Simulation summary

crystal, system, method, remark, "stable defect charge at EF − EV = 0, with EV that of InP [e]", stable charge state at the CBM of InP [e]
V_P near the interface of HfO2 with the In-terminated (001) face of InP, "4.9 Å into the InP from interface 2, the lower cation-terminated (001) face of InP against HfO2, at a site bonded to 4 In", TASK, one site in one model; shallow levels aren't counted, 1, -2